DFT results

Calculations on Mg₃Pb₄S₃Se₄ in R3m with AM05 yield a hole effective mass m_h* harmonically averaged over directions of 0.241 mₑ.

With optB88-vdW, we obtain for CH₄N₂S in P2₁2₁2 (remark: doubtful) a hole effective mass m_h* harmonically averaged over directions of 1.855 mₑ.

Calculations on Os₂SSb₂Te in P1̄ with DFT-r2SCAN yield a hole effective mass m_h* harmonically averaged over directions of 0.641 mₑ.

Calculations on Cl₄CsH₂K in I422 with OFR2 yield a hole effective mass m_h* harmonically averaged over directions of 1.344 mₑ.

With TM, we obtain for C₆H₈In₂O₄ in P1̄ (remark: doubtful) a hole effective mass m_h* harmonically averaged over directions of 1.599 mₑ.

With DFT (LDA), we obtain for Bi₂Ge₃Te₆ in R3̄m (+3.6% shear deformation between [11̄00] and [0001]) a hole effective mass m_h* harmonically averaged over directions of 0.049 mₑ, an elastic strain energy of 4.467 meV atom⁻¹ and a shearing stress of 1.090 GPa.

With DFT-r2SCAN, we obtain for CaCs₂Mn₂Te₄ in C2/m (remark: doubtful) a hole effective mass m_h* harmonically averaged over directions of 0.630 mₑ.

Calculations on rhombohedral S (+1.5% equibiaxial strain in (0001)) with DFT (LDA) yield a hole effective mass m_h* harmonically averaged over directions of 1.855 mₑ, an elastic strain energy of 1.373 meV atom⁻¹ and a mean in-plane stress σ_∥ (positive = tensile) of 0.778 GPa.

Calculations on AuCs₄O₂RbSe in P4/mmm with DFT-PBEsol (remark: doubtful) yield a hole effective mass m_h* harmonically averaged over directions of 1.614 mₑ.

With DFT-r2SCAN, we obtain for Al₅Ga₃N₈ in C222 (remark: doubtful) a hole effective mass m_h* harmonically averaged over directions of 0.594 mₑ.

With WC, we obtain for Cl₄CuGa in I4̄ (remark: doubtful) a hole effective mass m_h* harmonically averaged over directions of 4.342 mₑ.

With SG4, we obtain for BaHf₄O₁₂Sr₃ in Amm2 (remark: doubtful) a hole effective mass m_h* harmonically averaged over directions of 1.987 mₑ.

Calculations on Bi₄S₃Te₃ in Cm (+1.5% equibiaxial strain in (0001)) with rev-vdW-DF2 (remark: doubtful: it relaxed to a cell whose proportions differ from the given one's by over 8%) yield a hole effective mass m_h* harmonically averaged over directions of 0.390 mₑ, an elastic strain energy of 3.189 meV atom⁻¹ and a mean in-plane stress σ_∥ (positive = tensile) of 1.120 GPa.

With HSE06+D3, we obtain for O2IF in Cc a hole effective mass m_h* harmonically averaged over directions of 1.976 mₑ.

With DFT-PBEsol, we obtain for Sr2Nb2O7 in Cmc21 (-3% uniaxial strain along [100], other dimensions held) a hole effective mass m_h* harmonically averaged over directions of 1.917 mₑ, an elastic strain energy of 12.75 meV atom⁻¹ and a longitudinal stress in uniaxial tension (+) or compression (−) of -9.511 GPa.

Calculations on Sr2SeI2 in P-3m1 with MVS yield a hole effective mass m_h* harmonically averaged over directions of 0.772 mₑ and a median energy of optical excitations of 7.696 eV.